DFT results

We ran PBE on the (0001) face of D019 Co$_{3}$Nb (t$_{film}$ = 6.2 Å) and found that its work function is 4.93 eV.